Simulation summary

When a two-dimensional structure of VSSe (-1% biaxial strain in its plane) is calculated with PBE+U (remark: doubtful), the VBM depth below vacuum is 6.27 eV. When a two-dimensional structure of cadmium(II) chloride (CdCl₂) is calculated with WC, the VBM depth below vacuum is 7.80 eV. We ran HSE06@PBE on a two-dimensional structure of Sn₂NBr (+0.8% uniaxial strain in its plane, at right angles to a shortest lattice vector) and found that its VBM depth below vacuum is 5.68 eV. We ran r2SCAN meta-GGA on a two-dimensional structure of AsSc₃SeTe₅ and found that its VBM depth below vacuum is 5.35 eV. When a two-dimensional structure of NbSeI₂ (-1.2% biaxial strain in its plane) is calculated with DFT (PBE), the VBM depth below vacuum is 5.20 eV. We ran DFT (PBE) on a two-dimensional structure of germanium monoselenide (GeSe) (+1.6% biaxial strain in its plane) and found that its VBM depth below vacuum is 4.73 eV. We ran r2SCAN+rVV10 on a two-dimensional structure of Ge₂S₃Se (remark: doubtful) and found that its VBM depth below vacuum is 6.18 eV. When a two-dimensional structure of InSbS₃ (on the lattice of InSbSe3) is calculated with HSE06@PBE (remark: doubtful), the VBM depth below vacuum is 6.20 eV. When a two-dimensional structure of BiIn₃Se₃Te₃ is calculated with r2SCAN meta-GGA (remark: doubtful), the VBM depth below vacuum is 5.80 eV. When a two-dimensional structure of Ga₂TeSe is calculated with DFT-LDA (remark: doubtful), the VBM depth below vacuum is 5.17 eV. We ran DFT-LDA on a two-dimensional structure of GeSSe (on the lattice of SnSSe) and found that its VBM depth below vacuum is 6.45 eV. We ran LAK on a two-dimensional structure of Cd₂SSe (remark: doubtful) and found that its VBM depth below vacuum is 5.18 eV. When a sheet of Bi2ScIn3Sb2Te12 (+3% biaxial strain in its plane) is calculated with RPBE, the VBM depth below vacuum is 5.19 eV. When a two-dimensional structure of Al₂NCl (+1.5% biaxial strain in its plane) is calculated with DFT (PBE), the VBM depth below vacuum is 5.37 eV. We ran DFT-LDA on a sheet of In2S3 (on the lattice of Sb2S3) and found that its VBM depth below vacuum is 6.12 eV. When a two-dimensional structure of magnesium diiodide (MgI₂) (+1.6% uniaxial strain in its plane, at right angles to a shortest lattice vector, other dimensions held) is calculated with PBE+D3(BJ), the VBM depth below vacuum is 6.38 eV. We ran r2SCAN meta-GGA on a two-dimensional structure of BaSb₂Te₄ and found that its VBM depth below vacuum is 5.57 eV. When a sheet of SnPtS4 (+1% uniaxial strain along a shortest lattice vector) is calculated with DFT (PBEsol), the VBM depth below vacuum is 6.11 eV. We ran DFT (PBEsol) on a two-dimensional structure of WSeTe (remark: doubtful) and found that its VBM depth below vacuum is 4.66 eV. When a two-dimensional structure of BiSbS₃ (on the lattice of BiSbSe3) is calculated with DFT (PBEsol) (remark: doubtful), the VBM depth below vacuum is 6.18 eV. We ran DFT (PBE) on a two-dimensional structure of InBiPBr (+4% biaxial strain in its plane) (remark: doubtful) and found that its VBM depth below vacuum is 5.43 eV. When a sheet of InS is calculated with DFT (PBE), the VBM depth below vacuum is 6.36 eV. When a sheet of PbSe (+0.5% uniaxial strain in its plane, at right angles to a shortest lattice vector) is calculated with HSE06 hybrid DFT, the VBM depth below vacuum is 4.67 eV. We ran DFT-LDA on a sheet of Ge2NCl (-1% biaxial strain in its plane) and found that its VBM depth below vacuum is 4.98 eV.